DFT results

Within PBEsol, monoclinic magnesium metagermanate (MgGeO3) (C2/m) is found to have a shortest distance from Mg to its first shell of neighbours of 2.012 Å and a longest distance from Mg to its first shell of neighbours of 2.140 Å.
monoclinic SnMgO2 (P21/m) was studied in r2SCAN+D3(BJ), where its shortest distance from Mg to its first shell of neighbours equals 1.979 Å and its longest distance from Mg to its first shell of neighbours equals 2.003 Å.
Within PBE, monoclinic Zn2MgO3 (Cm) is found to have a shortest distance from Mg to its first shell of neighbours of 1.978 Å and a longest distance from Mg to its first shell of neighbours of 1.997 Å.
Within r2SCAN, monoclinic CaCdMg2Se4 (Cm) is found to have a shortest distance from Mg to its first shell of neighbours of 2.553 Å and a longest distance from Mg to its first shell of neighbours of 2.652 Å.
Within PBEsol, monoclinic ordered Mg0.5Hg0.5Te5 (C2/m) is found to have a shortest distance from Mg to its first shell of neighbours of 2.963 Å and a longest distance from Mg to its first shell of neighbours of 3.009 Å.